Computed values

| Compound | Symmetry | System | Theory | Remark | Result |
|---|---|---|---|---|---|
| SiO2 (amorphous, dried, strained exposed Si, 1.4 free OH/nm²) | - | reaction MoCl5 → MoCl4* + Cl* at a full inhibitor layer of (dimethylamino)trimethylsilane (bound by SiMe3(NMe2) → SiC3H9* + C2H6N*; 0.7 per nm²), 1.45 nm² cell, gas at 10 Pa | transition-state theory on rev-vdW-DF2//r2SCAN+rVV10 | not checked against measurements; one patch of a glass that a learned potential made; the product can fall back, so it assumes a further step that takes 1 s; the slab has a lower form; with estimated vibrations | log10 of net reaction events per site per second at 250 °C, disregarding competing reactions -4.6; log10 of net reaction events per site per second at 400 °C, disregarding competing reactions -6.4; log10 of net reaction events per site per second at 550 °C, disregarding competing reactions -7.7 |
| wurtzite GaN with Gd on 25% of the cation sites | - | stress-free, one quasi-random Ga36Gd12N48 cell | r2SCAN+rVV10 | not checked against measurements | a-axis length 3.347 Å; cell length c 5.305 Å |
| gaseous Al(OAc)3 | - | name: tris(acetato)aluminium | r2SCAN-D4//ωB97X-D3(BJ) | not checked against measurements | IP_vert 9.98 eV; AIE (cation rearranges) 9.36 eV |
| cubic BN | - | interstitial Zn, charge +2 | HSE06 (partly with r2SCAN force constants) + T-matrix | not checked against measurements; the defect's scattering is probably a little low; a weak resonance can come from the cell's size; from a small supercell, whose images affect the defect strongly | phonon frequency at the scattering resonance 4.8 THz |
| aqueous-phase Si–Si bond scission by water (aided by H3PO4) in the Si(SiH3)2(OH)-SiH3 cluster model of Si | - | 3 further explicit waters, etchant at 1 mol/L, direct path with no adduct | PBE0-D3(BJ)/SMD//B3LYP-D4 | this method missed its lab check | activation free energy with respect to the isolated reactants at 25 °C (Si–Si scission with Si–O formation and 3 H transfers) 120.1 kJ mol⁻¹; free energy of the product complex with respect to the isolated reactants at 25 °C -46.7 kJ mol⁻¹ |
| F in place of one Ru atom in the top plane of the Al/Ru-terminated RuAl(110) surface | - | F relaxes off the site | RPBE on rescaled rev-vdW-DF2 geometries | the same calculation in rev-vdW-DF2 missed its lab check on pure metals | formation energy of substitutional F on the Ru site relative to HF(g) − 1/2 H2(g) and Ru(s) -0.51 eV; ΔE_seg (this site minus the equivalent site at 4.2 Å depth) -3.27 eV |
| bare TiN(100) slab | - | reaction SiH3(NSi2H6) → SiH3* + NSi2H6*, 1.16 nm² cell, gas at 10 Pa | transition-state theory on r2SCAN+rVV10 | this method missed its lab check on sticking probabilities; from a constrained structure, not a true saddle; with estimated vibrations | lg(A/s⁻¹) for the forward reaction of the adsorbed reactant, T = 250 °C 13.7; log10 of the forward rate constant from the adsorbed state (s⁻¹) at 250 °C 12.7 |
| solid C10H36N10Si2 (SMILES CN(C)N[SiH](NN(C)C)N(N(C)C)[SiH](NN(C)C)NN(C)C) | - | molecular crystal, space group P-1, 4 formula units per primitive cell | rev-vdW-DF2 | - | ρ 1.135 g/cm³ |
| Pt | Fm-3m | free-standing 1.01 nm diameter [100] nanowire, 21 atoms per repeat | GGA-PBEsol | - | density of states at the Fermi level 1.89 states/(eV atom) |
| interstitial H near the interface of Si3N4 on the polar faces of GaN | - | 1.8 Å into the amorphous Si3N4 from interface 2, the N face, (000-1), of GaN against Si3N4, bonded to 1 N at charge +1, bonded to 1 Si at charge -1 | HSE06 hybrid DFT | one site in one model; shallow levels aren't counted | stable charge state across the GaN band gap 1 e |
| post-reactive complex for MoBr4 + AlH(CH3)2 → MoHBr3 + Al(CH3)2Br (ligand exchange, gas phase) | - | triplet | ωB97X-D3(BJ) | - | Al–Br distance (bond formed in the reaction) 2.41 Å; Al–Br Mayer BO (bond made in the reaction) 0.64 |
| bare monoclinic WO3(001) | - | ordered monolayer of the phosphonic acid C11H25O4P (R-PO(OH)2 → RPO3H* + H*, R = 11-hydroxyundecyl, H* on a surface anion), 1.84 molecules per nm², 1 per cell | rev-vdW-DF2 | this kind of calculation missed its lab check; such changes were mostly too negative; protons moved, so the layer isn't quite the equation's product | work function change upon coating (vacuum level shift, no band bending) -0.70 eV |